Within r²SCAN molecular dynamics, the recoil ejection of Hf from the surface of fluorinated monoclinic HfO2(001) surface with 7.6 bridging fluorine atoms per square nanometre (kick 25° from the outward normal at a random open azimuth to the Hf atom, which has 4 Hf-O and 2 Hf-F bonds to the surface and lies 1.13 Å below the highest atom, 1.06 nm² cell at 0 K, one trajectory after a recoil of 30.67 eV, the departing fragment being the kicked atoms with any ligands that hung on them, less any that have broken away) (remark: may be off, as the trajectory didn't conserve energy well) is found to have an E_kin,n of the outgoing fragment at 93.23 fs of 4.46 eV, an E_kin,n of the outgoing fragment at 114.64 fs of 6.30 eV, an E_kin,n of the outgoing fragment at 135.53 fs of 3.87 eV, an E_kin,n of the outgoing fragment at 160.53 fs of 3.23 eV, an E_kin,n of the outgoing fragment at 192.58 fs of 2.08 eV and an E_kin,n of the outgoing fragment at 231.05 fs of 0.84 eV.